First-principles data

[AM05] Sr2In6Cd (P-3m1): electronic DOS in a window of about ±0.2 eV centered on the Fermi energy = 0.441 states/eV per atom
[rVV10] ordered ZrS0.2Se1.8 (#156) (remark: without LO-TO splitting): ω_max(Γ) = 296 cm-1
[HISS+SOC] CdHg3Te4 (I-42m), +2% biaxial strain in the (100) plane, other dimensions held: theoretical bandgap = 0.20 eV
[r2SCAN meta-GGA] CaLaAuSSe2 (Cmcm), at 6 GPa: hole effective mass mh* harmonically averaged over directions = 0.788 m_e
[MS-PBEl] Cs2TaI6 (#164) (remark: doubtful: it relaxed to a cell whose proportions differ from the given one's by over 8%): theoretical bandgap = 0.00 eV
[MACE-MPA-0 (machine-learned potential)] Ru2Ir9Co (P4/mmm), at 3 GPa: mean atomic volume = 14.0 A^3/atom
[HSE06 hybrid DFT] Cs3MoO3F3 (#146): lattice constant a = 6.780 Å, c-axis lattice parameter = 16.56 Å, calculated density = 4.532 g cm⁻³, average nearest-neighbor distance = 2.233 Å
[PET-OMat-S (machine-learned potential)] Hf6Sn2As (#189): lowest optical phonon frequency at Γ (imaginary shown as negative) = 64.49 cm-1